First-principles data

compound	system	functional	remark	result
freestanding (001)-oriented ZrO₂ thin film 6 cation layers thick, cut from the ferroelectric orthorhombic Pca2_1 phase	polar axis c, with 1 × (O²⁻ added on the positive face and O²⁻ taken off on the negative face) per 27 Å² cell, faces named by its polarization as cut	LDA on r2SCAN+rVV10 geometries	not checked against measurements; the film left that phase as it relaxed, and what it became depends on the search; rough, as the bare film leaves this phase	E(film with charges on its faces) − E(bare film), per charge pair -0.296 eV
freestanding (001)-oriented HfO₂ thin film 6 cation layers thick, cut from the ferroelectric orthorhombic Pca2_1 phase	polar axis ∥ c, 2 × (F⁻ added at the P+ face, O → F at the P− face)/26 Å², faces defined by as-cut P	one-shot HSE06 on r2SCAN+rVV10 orbitals and geometries	not checked against measurements; the film left that phase as it relaxed, and what it became depends on the search; rough, as the bare film leaves this phase	energy change relative to the clean slab per surface charge pair added, with HF uptake and H₂O release (negative if favourable) -2.682 eV
a free-standing (001) film of 2 cation layers cut from polar orthorhombic (Pca21) Hf0.5Zr0.5O2	polar axis c, Hf and Zr in alternate planes, with 1 × (OH⁻ added on the positive face and H⁺ added on the negative face) per 26 Å² cell	PBEsol on r2SCAN+rVV10 geometries	not checked against measurements; it may have no barrier to the lower form; rough, as the bare film leaves this phase; only metastable	reaction energy relative to the bare film per pair of charges added to the surfaces, with uptake of H₂O (negative if favorable) -0.791 eV